First-principles data

According to LDA, Cu$_{3}$MgCa$_{2}$As$_{4}$ (space group #21) has a DOS within ~0.4 eV of E$_{F}$ of 0.139 states/eV per atom.
At the N12 level, Mg substituting for S (site 1 of 3) in Cu$_{2}$C$_{3}$S$_{3}$ (space group #2) (substituted fraction x = 1/12) shows a DOS within ~0.4 eV of E$_{F}$ of 0.178 states/eV per atom.
At the MS0 level, D022 Al$_{3}$Nb shows a DOS within ~0.4 eV of E$_{F}$ of 0.157 states/eV per atom.
At the HISS level, Ti$_{3}$HfC$_{2}$ (space group #194) shows a DOS within ~0.4 eV of E$_{F}$ of 0.396 states/eV per atom.